HSE run on YLaO3 in P3m1, no. 156 finished: calculated minimum direct energy gap = 6.010 eV